t-Hf0.5Zr0.5O2 (101) slab in vacuum (P42/nmc, 6 cation layers), indexed on a 3.6 × 3.6 × 5.2 Å cell, Hf and Zr in alternate planes, with 2 H2O taken up on each face, doped with 2 La for Hf and 1 O vacancy per 45 Å² cell, dopants in the second cation layer at the face with the higher vacuum level before doping / r2SCAN+rVV10 (remark: this method missed its lab check; the doped film is only metastable with the dopants in the middle) / segregation energy from the film's middle (negative if favorable): -0.153 eV per La
free-standing HfO2 slab (parent phase: monoclinic P21/c, orientation: (-111), cation layers: 6), 2×1, bare, 2 La for Hf and 1 O vacancy per cell (87 Å²), dopants in the cation layer just beneath the outermost one / r2SCAN on r2SCAN+rVV10 geometries (remark: the same calculation in r2SCAN+rVV10 missed its lab check) / segregation energy from the film's middle (negative if favorable): -0.144 eV per La
a free-standing (110) film of 6 cation layers cut from rutile (P42/mnm) TiO2, 2×1 cell, bare, doped with 1 La for Ti and 1 F for O per 38 Å² cell, dopants in the outermost cation layer / r2SCAN+rVV10 (remark: this method missed its lab check) / segregation energy from the film's middle (negative if favorable): -1.918 eV per La
a free-standing (101) film of 6 cation layers cut from tetragonal (P42/nmc) ZrO2, indexed on a 3.6 × 3.6 × 5.2 Å cell, 1×2 cell, bare, doped with 2 La for Zr and 1 O vacancy per 91 Å² cell, dopants in the outermost cation layer / LDA on r2SCAN+rVV10 geometries (remark: the same calculation in r2SCAN+rVV10 missed its lab check; the doped film is only metastable with the dopants in the middle) / segregation energy from the film's middle (negative if favorable): -1.580 eV per La